Relaxed structures from a DFT study of interstitial W at the perfect screw dislocation in Si (Fd-3m)

They can include metastable forms and reference structures, such as a clean host or a free molecule. Learned potentials proposed many of the starting structures, and made any amorphous part.

The defect in the dipole's cell (Si576W), relaxed in r2SCAN:
577
Lattice="20.3435 -18.8596 1.9249 19.8426 18.8596 -1.9245 0 0 15.3992" pbc="T T T"
Si 28.889 9.806 -0.924
Si 13.272 9.006 -0.765
Si 13.274 6.64 -0.666
Si 26.626 6.768 -0.666
Si 26.643 9.103 -0.69
Si 15.491 9.808 -0.606
Si 15.482 12.176 -0.612
Si 24.415 13.005 -0.57
Si 17.762 5.874 -0.47
Si 24.419 5.938 -0.487
Si 19.972 9.038 -0.502
Si 22.195 9.843 -0.527
Si 22.19 12.201 -0.491
Si 17.713 12.947 -0.489
Si 19.98 6.682 -0.443
Si 17.693 15.302 -0.377
Si 22.207 2.767 -0.255
Si 17.789 3.52 -0.314
Si 24.408 3.585 -0.326
Si 19.91 16.106 -0.324
Si 19.843 18.458 -0.09
Si 15.738 0.362 -0.025
Si 22.227 0.415 0.003
Si 13.573 -0.455 0.051
Si 26.664 -0.362 0.083
Si 5.605 0.438 0.076
Si 24.639 -3.505 0.39
Si 13.504 -2.815 0.364
Si 28.769 0.589 0.415
Si 5.494 2.782 0.354
Si 34.541 3.502 0.419
Si 26.862 -2.694 0.526
Si 11.32 -3.707 0.649
Si 32.325 2.688 0.612
Si 7.723 3.509 0.601
Si 11.307 -6.027 0.73
Si 7.713 5.884 0.691
Si 29.148 -6.656 0.798
Si 29.995 6.724 0.947
Si 9.926 9.02 0.936
Si 9.927 6.656 1.029
Si 30.013 9.067 0.978
Si 9.056 -6.693 1.058
Si 31.369 -5.88 1.089
Si 31.374 -3.51 1.117
Si 12.163 9.764 1.133
Si 27.748 6.032 1.235
Si 12.202 2.681 1.341
Si 27.733 3.715 1.338
Si 14.404 5.855 1.311
Si 16.618 9.014 1.341
Si 25.538 9.865 1.279
Si 25.542 12.224 1.318
Si 14.384 12.915 1.323
Si 33.6 -2.762 1.427
Si 6.769 -2.672 1.381
Si 16.626 6.655 1.417
Si 23.314 6.715 1.446
Si 23.312 9.071 1.392
Si 18.842 9.811 1.413
Si 18.834 12.167 1.436
Si 21.055 12.967 1.449
Si 4.549 -3.491 1.494
Si 14.42 3.494 1.478
Si 21.096 5.907 1.501
Si 10.29 -0.553 1.604
Si 25.554 2.802 1.59
Si 21.03 15.322 1.577
Si 18.904 2.736 1.655
Si 21.112 3.551 1.654
Si 33.604 -0.416 1.751
Si 2.195 0.414 1.884
Si 12.407 0.355 1.882
Si 18.97 0.387 1.938
Si 25.501 0.443 1.916
Si 35.795 0.374 1.888
Si 16.769 -0.431 1.971
Si 23.334 -0.379 1.955
Si 6.683 -0.345 2.023
Si 19.17 -16.121 2.181
Si 21.379 -15.306 2.2
Si 21.277 -3.54 2.211
Si 16.828 -2.785 2.192
Si 21.354 -12.951 2.334
Si 19.09 -6.698 2.341
Si 21.307 -5.893 2.345
Si 14.618 -3.589 2.297
Si 23.488 -2.724 2.255
Si 35.679 2.711 2.278
Si 4.368 3.57 2.28
Si 16.896 -12.209 2.387
Si 23.572 -12.149 2.404
Si 16.882 -9.854 2.435
Si 23.569 -9.791 2.434
Si 19.103 -9.053 2.385
Si 14.632 -5.943 2.431
Si 14.674 -13.004 2.497
Si 25.79 -6.628 2.496
Si 28.04 -3.49 2.545
Si 10.158 -2.777 2.517
Si 25.788 -8.983 2.562
Si 12.417 -6.738 2.647
Si 8.814 2.865 2.648
Si 12.414 -9.083 2.651
Si 28.026 -5.859 2.665
Si 31.159 3.5 2.665
Si 31.156 5.86 2.766
Si 8.714 0.559 2.929
Si 28.778 0.595 2.872
Si 32.515 -6.748 3.013
Si 11.057 5.85 3.024
Si 28.89 9.835 2.959
Si 7.938 -5.876 3.054
Si 30.276 -2.782 3.061
Si 13.281 8.986 3.11
Si 7.95 -3.505 3.16
Si 28.908 2.894 3.17
Si 11.06 3.484 3.175
Si 13.284 6.63 3.2
Si 26.657 6.725 3.222
Si 26.658 9.081 3.183
Si 34.728 -3.59 3.34
Si 19.962 9.039 3.347
Si 15.506 9.771 3.255
Si 22.185 9.841 3.325
Si 15.508 12.121 3.258
Si 24.405 13.002 3.277
Si 17.747 5.878 3.378
Si 24.436 5.933 3.37
Si 19.968 6.683 3.407
Si 22.182 12.198 3.358
Si 17.723 12.934 3.372
Si 36.941 -2.788 3.501
Si 3.398 -2.723 3.471
Si 15.553 2.706 3.471
Si 17.767 3.52 3.532
Si 24.459 3.577 3.517
Si 17.709 15.289 3.492
Si 19.918 16.102 3.538
Si 22.247 2.766 3.596
Si 3.242 -0.382 3.803
Si 36.941 -0.437 3.753
Si 26.768 -0.329 3.79
Si 15.596 0.362 3.84
Si 32.557 0.376 3.755
Si 39.129 0.384 3.817
Si 19.863 18.451 3.813
Si 13.375 -0.459 3.937
Si 20.111 -0.401 3.882
Si 5.409 0.429 3.89
Si 22.307 0.417 3.876
Si 30.455 -0.581 3.971
Si 22.503 -16.097 4.096
Si 18.049 -15.338 4.144
Si 17.949 -3.57 4.13
Si 20.16 -2.755 4.107
Si 24.64 -3.49 4.232
Si 13.489 -2.804 4.216
Si 5.475 2.788 4.207
Si 18.019 -12.984 4.288
Si 24.691 -12.936 4.33
Si 20.237 -12.178 4.271
Si 20.225 -9.822 4.311
Si 22.447 -9.018 4.346
Si 15.756 -6.727 4.342
Si 22.438 -6.66 4.293
Si 17.974 -5.925 4.261
Si 26.862 -2.671 4.338
Si 34.538 3.482 4.273
Si 15.761 -9.083 4.379
Si 24.66 -5.853 4.379
Si 13.545 -12.236 4.47
Si 26.912 -12.154 4.495
Si 13.542 -9.885 4.527
Si 26.91 -9.799 4.501
Si 11.259 -3.528 4.468
Si 32.328 2.658 4.469
Si 7.658 3.681 4.488
Si 29.145 -6.691 4.647
Si 11.266 -5.902 4.574
Si 7.668 5.999 4.558
Si 29.139 -9.047 4.733
Si 30.034 6.625 4.774
Si 9.925 9.022 4.791
Si 30.027 8.995 4.815
Si 9.05 -6.664 4.934
Si 31.406 -6.041 4.921
Si 31.43 -3.727 4.925
Si 9.919 6.666 4.876
Si 12.163 9.753 5.008
Si 27.808 5.883 5.098
Si 25.528 9.871 5.122
Si 6.777 -2.706 5.204
Si 12.21 2.65 5.224
Si 27.834 3.51 5.22
Si 14.402 5.84 5.177
Si 16.621 9.004 5.211
Si 23.308 9.066 5.24
Si 25.528 12.225 5.169
Si 14.394 12.875 5.174
Si 4.551 -3.502 5.336
Si 33.615 -2.84 5.271
Si 14.426 3.476 5.343
Si 21.092 5.906 5.345
Si 16.625 6.645 5.28
Si 23.312 6.708 5.292
Si 18.845 9.806 5.271
Si 18.842 12.163 5.297
Si 21.063 12.971 5.305
Si 25.598 2.781 5.444
Si 21.045 15.327 5.433
Si 8.691 0.529 5.45
Si 18.899 2.738 5.491
Si 21.11 3.55 5.485
Si 33.725 -0.488 5.558
Si 6.573 -0.378 5.728
Si 18.972 0.385 5.749
Si 35.872 0.35 5.722
Si 16.78 -0.434 5.765
Si 23.492 -0.371 5.808
Si 2.218 0.411 5.798
Si 25.732 0.442 5.761
Si 12.296 0.324 5.881
Si 19.183 -16.128 6.024
Si 21.39 -15.316 6.046
Si 16.823 -2.786 6.031
Si 14.614 -3.598 6.142
Si 21.286 -3.532 6.06
Si 23.502 -2.72 6.104
Si 35.702 2.683 6.112
Si 4.36 3.568 6.139
Si 21.36 -12.961 6.183
Si 16.89 -12.216 6.24
Si 19.102 -9.053 6.237
Si 19.093 -6.697 6.194
Si 21.312 -5.889 6.196
Si 23.577 -12.159 6.254
Si 16.881 -9.859 6.288
Si 23.565 -9.804 6.283
Si 25.782 -6.663 6.337
Si 14.631 -5.954 6.272
Si 14.67 -13.022 6.352
Si 25.791 -9.024 6.405
Si 12.408 -6.739 6.449
Si 28.005 -3.518 6.356
Si 30.456 -0.648 6.407
Si 8.822 2.754 6.356
Si 12.41 -9.097 6.474
Si 28.005 -5.882 6.503
Si 10.163 -2.887 6.513
Si 31.178 3.415 6.59
Si 31.162 5.797 6.64
Si 30.276 -2.936 6.757
Si 10.264 -0.58 6.786
Si 28.9 9.778 6.797
Si 32.515 -6.766 6.902
Si 7.918 -5.872 6.924
Si 11.039 5.852 6.871
Si 7.917 -3.504 7.046
Si 11.027 3.483 6.999
Si 26.659 6.715 7.018
Si 13.277 8.982 6.977
Si 26.655 9.064 7.002
Si 28.965 2.7 7.149
Si 13.274 6.623 7.057
Si 15.5 9.777 7.12
Si 15.502 12.133 7.132
Si 24.41 13.009 7.134
Si 34.743 -3.645 7.183
Si 17.758 5.879 7.234
Si 24.439 5.917 7.207
Si 19.969 9.039 7.201
Si 22.191 9.843 7.176
Si 22.188 12.202 7.213
Si 17.722 12.932 7.227
Si 3.419 -2.72 7.321
Si 15.576 2.706 7.33
Si 24.441 3.559 7.344
Si 19.977 6.683 7.258
Si 17.707 15.286 7.348
Si 36.936 -2.8 7.359
Si 22.23 2.759 7.426
Si 17.785 3.524 7.385
Si 19.918 16.103 7.388
Si 32.465 0.18 7.464
Si 36.901 -0.45 7.639
Si 19.858 18.454 7.639
Si 3.383 -0.377 7.676
Si 20.089 -0.406 7.705
Si 15.731 0.363 7.676
Si 22.302 0.407 7.675
Si 39.082 0.377 7.684
Si 13.568 -0.456 7.751
Si 26.794 -0.375 7.799
Si 5.606 0.438 7.779
Si 29.011 0.404 7.856
Si 22.492 -16.097 7.963
Si 18.061 -15.347 7.988
Si 17.942 -3.569 7.976
Si 20.155 -2.759 7.952
Si 18.02 -12.994 8.134
Si 20.236 -12.185 8.117
Si 22.434 -6.67 8.142
Si 17.964 -5.927 8.11
Si 24.63 -3.514 8.072
Si 13.502 -2.817 8.066
Si 5.491 2.784 8.056
Si 34.555 3.431 8.108
Si 24.69 -12.937 8.191
Si 20.223 -9.83 8.159
Si 15.753 -9.092 8.23
Si 22.443 -9.025 8.194
Si 15.745 -6.734 8.193
Si 24.655 -5.87 8.221
Si 26.848 -2.716 8.19
Si 13.534 -12.248 8.323
Si 32.401 2.457 8.328
Si 7.721 3.511 8.303
Si 26.903 -12.137 8.394
Si 13.527 -9.882 8.375
Si 26.901 -9.789 8.38
Si 11.305 -6.03 8.435
Si 11.317 -3.709 8.352
Si 7.712 5.887 8.394
Si 29.126 -6.686 8.496
Si 29.133 -9.044 8.588
Si 30.041 6.579 8.646
Si 9.921 9.026 8.643
Si 9.924 6.661 8.734
Si 30.033 8.965 8.678
Si 9.06 -6.712 8.772
Si 31.365 -5.981 8.769
Si 31.368 -3.645 8.758
Si 27.771 5.952 8.923
Si 12.151 9.785 8.858
Si 12.202 2.679 9.044
Si 27.732 3.623 8.99
Si 14.405 5.851 9.028
Si 25.542 9.85 8.962
Si 25.544 12.213 9.01
Si 14.377 12.915 9.045
Si 33.602 -2.936 9.092
Si 6.766 -2.667 9.084
Si 16.628 6.651 9.13
Si 23.32 6.703 9.133
Si 16.621 9.008 9.066
Si 23.315 9.061 9.085
Si 18.844 9.807 9.122
Si 4.547 -3.488 9.198
Si 14.421 3.491 9.187
Si 21.1 5.9 9.193
Si 18.838 12.162 9.151
Si 21.056 12.967 9.156
Si 10.287 -0.553 9.306
Si 18.909 2.732 9.345
Si 25.548 2.769 9.277
Si 21.12 3.543 9.335
Si 21.033 15.321 9.287
Si 33.517 -0.653 9.426
Si 23.386 -0.389 9.646
Si 35.703 0.3 9.564
Si 2.204 0.417 9.6
Si 12.405 0.354 9.584
Si 18.983 0.381 9.615
Si 25.575 0.417 9.62
Si 16.777 -0.437 9.659
Si 6.684 -0.341 9.727
Si 19.158 -16.135 9.891
Si 21.369 -15.312 9.906
Si 21.279 -3.546 9.909
Si 16.828 -2.791 9.889
Si 21.349 -12.957 10.036
Si 19.085 -6.71 10.04
Si 21.304 -5.902 10.044
Si 14.616 -3.6 9.996
Si 23.495 -2.738 9.95
Si 30.207 -0.235 9.975
Si 35.641 2.649 9.995
Si 4.369 3.578 9.982
Si 16.883 -12.241 10.087
Si 23.568 -12.152 10.105
Si 16.873 -9.88 10.136
Si 23.565 -9.794 10.135
Si 19.094 -9.068 10.085
Si 14.627 -5.957 10.129
Si 14.664 -13.062 10.188
Si 25.781 -6.628 10.192
Si 28.001 -3.477 10.192
Si 10.155 -2.777 10.217
Si 12.409 -9.113 10.347
Si 25.783 -8.983 10.261
Si 12.413 -6.76 10.345
Si 8.817 2.869 10.349
Si 28.011 -5.845 10.356
Si 30.197 -2.608 10.464
Si 31.017 3.222 10.465
Si 31.18 5.667 10.497
Si 8.716 0.563 10.631
Si 28.893 9.812 10.63
Si 32.495 -6.717 10.743
Si 11.058 5.856 10.726
Si 7.936 -5.876 10.751
Si 13.273 9.009 10.823
Si 7.949 -3.505 10.86
W 32.277 0.966 10.891
Si 11.062 3.488 10.876
Si 13.28 6.645 10.909
Si 26.657 6.708 10.893
Si 26.659 9.065 10.862
Si 28.729 2.907 10.955
Si 19.969 9.032 11.047
Si 15.499 9.791 10.971
Si 22.191 9.836 11.02
Si 15.492 12.148 10.983
Si 24.409 12.998 10.969
Si 34.708 -3.59 11.07
Si 17.753 5.87 11.08
Si 24.434 5.923 11.059
Si 19.974 6.676 11.103
Si 22.188 12.194 11.056
Si 17.715 12.943 11.077
Si 36.923 -2.787 11.206
Si 3.399 -2.719 11.177
Si 15.561 2.697 11.17
Si 17.776 3.512 11.229
Si 24.443 3.568 11.201
Si 17.695 15.299 11.195
Si 19.908 16.106 11.241
Si 22.234 2.759 11.284
Si 28.593 0.645 11.411
Si 3.25 -0.378 11.512
Si 36.874 -0.432 11.455
Si 15.603 0.354 11.532
Si 22.297 0.408 11.548
Si 39.084 0.38 11.519
Si 19.843 18.456 11.507
Si 13.379 -0.463 11.632
Si 20.103 -0.41 11.563
Si 5.414 0.437 11.595
Si 26.57 -0.4 11.651
Si 22.503 -16.094 11.801
Si 17.947 -3.58 11.828
Si 20.159 -2.764 11.805
Si 18.018 -15.371 11.86
Si 24.626 -3.516 11.937
Si 13.489 -2.809 11.912
Si 5.481 2.797 11.906
Si 18.003 -13.009 11.991
Si 24.696 -12.926 12.031
Si 20.223 -12.194 11.972
Si 20.216 -9.836 12.011
Si 22.438 -9.03 12.046
Si 15.748 -6.746 12.04
Si 22.427 -6.673 11.995
Si 17.966 -5.937 11.959
Si 34.522 3.509 12.009
Si 15.746 -9.108 12.076
Si 24.647 -5.87 12.082
Si 26.85 -2.72 12.052
Si 13.528 -12.294 12.159
Si 26.918 -12.135 12.195
Si 13.525 -9.927 12.221
Si 26.919 -9.775 12.202
Si 11.259 -3.534 12.164
Si 7.664 3.693 12.187
Si 29.146 -6.63 12.337
Si 11.265 -5.91 12.266
Si 7.676 6.014 12.256
Si 29.147 -9.001 12.431
Si 30.01 6.617 12.443
Si 31.35 -3.418 12.511
Si 30.574 0.49 12.514
Si 32.285 2.797 12.475
Si 30.018 8.989 12.489
Si 9.929 9.055 12.482
Si 9.052 -6.681 12.617
Si 31.359 -5.813 12.57
Si 9.926 6.69 12.572
Si 12.144 9.853 12.685
Si 27.763 5.945 12.818
Si 25.53 9.869 12.807
Si 6.777 -2.7 12.901
Si 33.551 -2.599 12.886
Si 12.215 2.648 12.921
Si 14.407 5.836 12.871
Si 16.624 9.004 12.908
Si 23.311 9.064 12.934
Si 25.531 12.222 12.859
Si 14.351 13.006 12.853
Si 4.555 -3.504 13.033
Si 33.445 -0.172 12.963
Si 14.432 3.472 13.039
Si 27.7 3.603 12.962
Si 21.093 5.903 13.041
Si 16.629 6.644 12.978
Si 23.31 6.708 12.983
Si 18.848 9.806 12.967
Si 18.843 12.164 12.992
Si 21.065 12.97 13.001
Si 8.697 0.534 13.15
Si 21.044 15.326 13.128
Si 18.901 2.732 13.19
Si 25.511 2.79 13.168
Si 21.111 3.548 13.184
Si 6.579 -0.374 13.428
Si 18.969 0.38 13.438
Si 35.718 0.393 13.375
Si 16.778 -0.439 13.459
Si 23.364 -0.381 13.538
Si 2.205 0.414 13.495
Si 25.542 0.447 13.529
Si 12.303 0.323 13.578
Si 19.177 -16.132 13.733
Si 21.386 -15.316 13.749
Si 16.823 -2.791 13.728
Si 14.613 -3.602 13.838
Si 21.281 -3.54 13.765
Si 23.495 -2.728 13.813
Si 35.699 2.716 13.838
Si 4.366 3.574 13.837
Si 21.36 -12.96 13.883
Si 16.891 -12.21 13.941
Si 19.099 -9.054 13.936
Si 19.087 -6.7 13.894
Si 21.306 -5.895 13.898
Si 23.579 -12.153 13.954
Si 16.878 -9.855 13.988
Si 23.571 -9.795 13.983
Si 25.793 -6.641 14.043
Si 14.628 -5.958 13.967
Si 14.666 -12.994 14.056
Si 25.799 -9.006 14.107
Si 12.406 -6.745 14.142
Si 28.018 -3.47 14.084
Si 8.826 2.76 14.053
Si 12.402 -9.105 14.163
Si 28.021 -5.842 14.212
Si 10.166 -2.887 14.208
Si 31.057 3.632 14.343
Si 31.119 5.962 14.369
Si 30.275 -2.778 14.482
Si 10.269 -0.58 14.482
Si 32.472 -6.625 14.562
Si 7.92 -5.87 14.606
Si 11.043 5.859 14.561
Si 7.919 -3.503 14.736
Si 30.503 -0.458 14.685
Si 11.032 3.488 14.693
Si 34.661 -3.474 14.84
Si 28.862 2.799 14.858
Si 36.902 -2.758 15.041
Si 3.419 -2.722 15.016
Si 15.58 2.703 15.028
Si 32.584 0.424 15.235
Si 36.831 -0.41 15.286
Si 3.381 -0.379 15.368
Si 20.04 -0.407 15.419
Si 39.039 0.392 15.357
Si 22.499 -16.093 15.66
Si 18.06 -15.33 15.69
Si 17.938 -3.567 15.677
Si 20.148 -2.758 15.654
Si 18.024 -12.979 15.835
Si 20.24 -12.176 15.816
Si 22.437 -6.664 15.843
Si 17.963 -5.922 15.81
Si 24.696 -12.93 15.89
Si 20.227 -9.822 15.858
Si 15.756 -9.076 15.928
Si 22.448 -9.019 15.893
Si 15.746 -6.722 15.892
Si 24.659 -5.862 15.928
Si 13.531 -12.208 16.029
Si 26.91 -12.125 16.093
Si 13.528 -9.85 16.073
Si 26.913 -9.774 16.08
Si 29.147 -9.021 16.286
